PBEsol on HSE06 geometries gives the As_Al defect in corundum (aluminium oxide) (spin-1/2 center with charge -3 and roughly C1 symmetry) (remark: this charge is never the stable one) a total spin-up minus spin-down population of the Al atoms of 0.09 electrons, a total spin-up minus spin-down population of the As atoms of 0.49 electrons and a total spin-up minus spin-down population of the O atoms of 0.42 electrons.

hybrid DFT (HSE06) gives the (H_i + H_i) complex in wurtzite aluminum nitride in P6_3mc (S = 1/2 center, net charge -1, symmetry ~C3v) (remark: this charge is never the stable one) a total spin-up minus spin-down population of the Al atoms of 0.06 electrons, a total spin-up minus spin-down population of the H atoms of 0.51 electrons and a total spin-up minus spin-down population of the N atoms of 0.42 electrons.